Calculated properties

At the vdW-DF3-opt1 level, gahnite (ZnAl2O4) (-0.5% uniaxial strain along [110]) shows a computed Eg^dir of 4.024 eV.